WGeSi (space group I4mm, no. 107), +3% biaxial strain in the (001) plane, other dimensions held; PET-MAD-S 1.6 (machine-learned potential); strain energy E_s 33.58 meV atom⁻¹; avg. in-plane stress (+ = tension) 11.81 GPa